Calculated properties

DD-PBE0 predicts that interstitial H in amorphous In-W oxide (In:W = 14:1) (Fermi level at the conduction band minimum, against ½H2) (remark: a learned potential made the glass; not checked against measurements; single trapped electrons weren't searched, and may be lower in hybrids) has a standard deviation over samples of the formation energy at the most stable site (charge +1) of 0.17 eV and a standard deviation over samples of the formation energy at the most stable site (charge -1, counting only the hydride at -1) of 0.17 eV.

r2SCAN predicts that H_i defect in amorphous Ga-Zn oxide, cation ratio Ga:Zn = 1:5 (Fermi level at the conduction band edge, relative to ½H2) (remark: a learned potential made the glass; not checked against measurements) has a standard deviation over samples of the formation energy at the most stable site (charge +1) of 0.19 eV.

HISS gives interstitial H in amorphous In-Ga-Zn oxide (In:Ga:Zn = 1:1:4) (Fermi level at the conduction band minimum, against ½H2) (remark: a learned potential made the glass; not checked against measurements) a standard deviation over samples of the formation energy at the most stable site (charge +1) of 0.20 eV.

HSE06 predicts that interstitial H in amorphous In-W oxide (In:W = 5:1) (Fermi level at the conduction band minimum, against ½H2) (remark: a learned potential made the glass; not checked against measurements; single trapped electrons weren't searched, and may be lower in hybrids) has a standard deviation over samples of the formation energy at the most stable site (charge +1) of 0.15 eV and a standard deviation over samples of the formation energy at the most stable site (charge -1, counting only the hydride at -1) of 0.05 eV.